With r2SCAN+rVV10, we obtain for Fd-3m MgAl2O4(110) on Fddd Ag2SeO4(011) a work of separation of 1.42 J m⁻², a smallest cross-interface atomic separation of 1.89 Å and an interface dipole potential step ΔV of 1.13 eV. With r2SCAN+rVV10, we obtain for Pd(111) on ZrO2(100) (polar orthorhombic hafnia structure) (remark: this method failed a lab check: a work of adhesion's change between two substrates) a work of separation of 1.34 J m⁻², an adhesion work (no more than twice the surface energy of the metal) of 1.34 J m⁻² and a Young–Dupré contact angle of 107 degrees. Calculations on P63mc CdS(10-10) on I41/amd HfSiO4(100) with r2SCAN+rVV10 yield a work of separation of 0.38 J m⁻², a smallest cross-interface atomic separation of 2.42 Å and an interface dipole potential step ΔV of 0.64 eV. With r2SCAN+rVV10, we obtain for trigonal Pr2O3(0001) on tetragonal HgCdTe2(001) [zincblende (100)] a work of separation of 0.36 J m⁻², a smallest cross-interface atomic separation of 2.53 Å and an interface dipole potential step ΔV of -0.31 eV. With r2SCAN+rVV10, we obtain for cubic InP(110) on tetragonal InGaAs2(100) [zincblende (110)] a work of separation of 1.63 J m⁻², a min. cross-interface atomic distance of 2.37 Å and an interfacial dipole shift of -0.09 eV. With r2SCAN+rVV10, we obtain for tetragonal Ga2AsP(100) [zincblende (110)] on tetragonal CuGaS2(101) a work of separation of 0.77 J m⁻², a smallest cross-interface atomic separation of 2.15 Å and an interface dipole potential step ΔV of -0.35 eV. Calculations on I4/m Ba2CaWO6(001) on I4mm Pb2ZrTiO6(110) [perovskite (100)] with r2SCAN+rVV10 yield a work of separation of 2.81 J m⁻², a smallest cross-interface atomic separation of 1.84 Å and an interface dipole potential step ΔV of -1.88 eV. Calculations on fcc Al(111) on cubic BAs(110) with r2SCAN+rVV10 (remark: this method failed a lab check: work of separation) yield a work of separation of 1.29 J m⁻².